DFT results

formula; symmetry; system; theory; result; experimental value
ZrCu₂Zn; Fm-3m; -; PET-MAD-S 1.6 (machine-learned potential); lowest zone-center optical phonon frequency (negative if imaginary) 139.8 cm^-1; -
Na₂CdGeSe₄; I-4; -; DFT-PBEsol; "orientationally averaged electronic relative permittivity ε_r,∞ 5.579; n_∞ (orientational average) 2.362; n_e − n_o 0.027"; -
KLiHgF₆; P312; -; DFT-PBEsol; formation enthalpy -1.79 eV/atom; -
Cd3ZnSe2Te2; R3m; -; r2SCAN+SOC; computed lowest direct bandgap 0.432 eV; -
Li₂Ge; Cmcm; -; DFT (r2SCAN); mean atomic volume 15.3 A^3/atom; -
Rb₂MnCl₄; I4/mmm; -; DFT (r2SCAN); largest local magnetic moment (spin contribution) 4.513 Bohr magnetons; ordered moment 4.4 μB (tetragonal, for Mn, 4.2 K)
Hf4CN3; P4/mmm; -; LAK; formation enthalpy -1.67 eV/atom; -
SrNi; P6₃/mmc; constrained to the BaNi lattice; DFT (r2SCAN); largest local magnetic moment (spin contribution) 0.707 Bohr magnetons; -
TaNb2Ru; F-43m; on the lattice of TaV2Ru; DFT (r2SCAN); "electron-phonon coupling strength λ 0.257; average distance an electron travels between collisions at 300 K 14.89 nm"; -
Ta₃Ru; Pm-3n; -; DFT (r2SCAN); mean atomic volume 17.0 A^3/atom; -
Ti₃Mo₃Ge₂Si; P-62m; under uniaxial strain of +2% in the [0001] direction; LAK; mean atomic volume 16.0 A^3/atom; -
CdB2GeO6; R-3; -; DFT (r2SCAN); "lattice constant a 4.696 Å; c-axis length 15.23 Å; mass density 5.185 g/cc; mean nearest-neighbour distance 1.521 Å"; -